Calculations on the Cs3Cu8Se6(100) surface (C2/m) with DFT-PBE yield an E_surf of 0.1 J/m^2.